Calculations on a neutral vacant In site (VIn) in In2Ti5N3 (R-3m) (In-rich) with r²SCAN yield a formation energy of 1.72 eV.

Calculations on CaNi3Al2 (P4/nmm) with r²SCAN yield a shear modulus of 27 GPa and a Young's modulus of 69 GPa.

Calculations on thallium monochloride (Pm-3m) with r²SCAN+rVV10 yield a net magnetic moment of 0.00 μB/atom.

With r²SCAN, we obtain for the (11-21) surface of MgPdTeO6 (P321) (remark: may be polar) a surface energy of 1.37 J/m2.

With DD-r²SCANH with spin-orbit coupling, we obtain for Ba6Cd2As2S5 (R-3m) an excess of the least direct gap over the band gap by DD-r2SCANH of 0.00 eV.

Calculations on RaHgSe (P4/nmm) with r²SCAN+rVV10 yield a net magnetic moment of 0.00 μB/atom.

With LDA, we obtain for BeAl2SiO6 (Pna2_1) (compare: mixture) a volume in LDA of 7.91 Å³ per atom and a formation energy in LDA of -3.268 eV per atom.

With r²SCAN, we obtain for LaNi4Si (Cmmm) a bulk modulus of 148 GPa.